Calculated properties

Calculations on the Bi–vacancy pair in c-Si (charge +1, spin 1, about Cs symmetry, nucleus: Si with 4 Si at 2.35 to 2.36 Å, 5.89 Å from the atom with the most spin, mean of 2 alike) with r2SCAN on HSE06 geometries (remark: the ground state is unsure; the isotropic part lacks core polarization) yield an isotropic ²⁹Si hyperfine coupling a of -5.77 MHz and an axial ²⁹Si hyperfine coupling b (A∥ = a + 2b) of -0.90 MHz. Calculations on F in an interstitial position paired with a Sc atom occupying a Si lattice site in 4H-SiC (4H polytype, charge +1, spin 1/2, on the quasi-cubic site of Si, about Cs symmetry, nucleus: Si with 4 C at 1.86 to 1.89 Å, 4.47 Å from the atom with the most spin, mean of 2 alike) with PBEsol on HSE06 geometries (remark: rough, as it's sensitive to the k-mesh; the isotropic part lacks core polarization) yield an isotropic ²⁹Si hyperfine coupling a of -0.99 MHz and an axial ²⁹Si hyperfine coupling b (A∥ = a + 2b) of -2.51 MHz.